compound & symmetry & method & Cu quadrupolar coupling constant C$_{Q}$ (absolute value) [MHz] & highest Cu NQR frequency [MHz] & electric field gradient (EFG) V$_{zz}$ at antimony nuclei [×10²¹ V/m²] & Sb-site field-gradient asymmetry parameter & Sb quadrupolar coupling constant C$_{Q}$ (absolute value) [MHz] & highest Sb NQR frequency [MHz] \\
\hline
NaCuSbTe$_{3}$ & P2$_{1}$/m & r2SCAN+rVV10 & 12.5 & 6.37 & 3.64 & 0.25 & 47.8 & 14.2 \\